Q: What does DFT-HSE06 give for Cr8 V1 (100) (I4/mmm) (8.5 Å thick film)?
A: The work function φ is 4.11 eV.

Q: What does rVV10 give for B2 VRu (110) (Pm3̄m) (12.6 Å thick film)?
A: The work function φ is 4.88 eV.

Q: What does DFT-HSE06 give for Ca1 Rh5 Y4 (110) (P4/mmm) (4.8 Å thick film)?
A: The work function φ is 3.23 eV.

Q: What does HSE06+D3(BJ) give for a two-dimensional (2D) nanosheet of Fe1 Rh1 Se2 (P4̄m2) (number of layers: 1)?
A: The work function φ is 4.15 eV.

Q: What does MVS give for CuAl2-type Cr₂B (101) (8.1 Å thick film)?
A: The work function φ is 4.26 eV.
In the lab, Cr2B (phase not stated) shows a work function of 2.58 eV (298 K).

Task: estimate the rev-vdW-DF2 result for Al1 Pd2 Sc4 (0001) (R3̄m) (14.7 Å thick film).
Answer: work function φ 2.92 eV

Task: estimate the HISS result for Ag1 Ba1 Zn2 (112̄0) (R3m) (11.2 Å thick film).
Answer: work function φ 3.01 eV

Task: estimate the DFT-HSE06 result for a (10-10) film of Ta2NbP3 (about 10 Å thick ({11-20} on the underlying hexagonal axes), with W for the outermost Ta).
Answer: work function φ 4.37 eV

Task: estimate the N12 result for a film with its surfaces parallel to the (101) planes of Ru2 Ta3 W1 (roughly 9 Å in thickness, corresponding to a {310} face of the cubic parent).
Answer: work function φ 3.96 eV

Q: What does vdW-DF2 give for Co2 Mn1 (001) (Cmcm) (7.8 Å thick film) (remark: doubtful)?
A: The work function φ is 5.41 eV.

Task: estimate the DFT-r2SCAN result for the (100) surface of MgHfBi (P4/nmm) (10.8 Å film).
Answer: work function φ 3.98 eV

Q: What does DFT-HSE06 give for Ag1 Cu1 Sn1 (110) (F4̄3m) (4.3 Å thick film)?
A: The work function φ is 4.20 eV.

Task: estimate the r2SCAN+SOC result for Mo1 Ta5 (110) (P4/mmm) (6.9 Å thick film).
Answer: work function φ 4.79 eV

Q: What does PBEsol+SOC give for Co3 Ni2 Rh1 (112̄0) (P3m1) (3.8 Å thick film)?
A: The work function φ is 4.59 eV.

Task: estimate the vdW-DF3-opt2 result for As1 Ca1 Ge1 Ru2 (100) (I4mm) (8.4 Å thick film).
Answer: work function φ 4.43 eV

Task: estimate the DFT-HSE06 result for Ir2 Ni1 (001) (Immm) (11.7 Å thick film).
Answer: work function φ 4.61 eV